Crystal & System & Functional & Remark & Result \\
\hline
Rh(CH$_{2}$CHCH$_{2}$)$_{2}$* → Rh(CH$_{2}$CHCH$_{2}$)* + CH$_{2}$CHCH$_{2}$* on Rh(100) & - & harmonic transition-state theory on rev-vdW-DF2 & this method missed its lab check on barriers & log₁₀ of the forward rate constant k$_{f}$ (s⁻¹) at 200 °C 10.0; log₁₀ of the forward rate constant k$_{f}$ (s⁻¹) at 300 °C 10.5; log₁₀ of the forward rate constant k$_{f}$ (s⁻¹) at 400 °C 10.9; log10 of the backward rate constant in site⁻¹ s⁻¹ at 300 °C and unit coverages 9.5 \\
SiH(CH$_{3}$)$_{3}$* to SiH(CH$_{3}$)$_{2}$* + CH$_{3}$* conversion on an acac-precovered Mo(110) surface (2.3 acac per nm²) & 1.75 nm² cell, acac: acetylacetonate & harmonic transition-state theory on r2SCAN+rVV10//rev-vdW-DF2 & the same calculation in rev-vdW-DF2 missed its lab check on clean surfaces' barriers; the layer has a lower arrangement that the search missed; only an estimate, as no saddle converged; may be too fast, as any rise to the separated fragments isn't counted; further bonds break past the saddle & log₁₀ of the forward rate constant k$_{f}$ (s⁻¹) at 200 °C 0.5; log₁₀ of the forward rate constant k$_{f}$ (s⁻¹) at 300 °C 2.2; log₁₀ of the forward rate constant k$_{f}$ (s⁻¹) at 400 °C 3.5; decadic logarithm of the reactive sticking coefficient at 300 °C in the absence of blocking by the layer -9.8 \\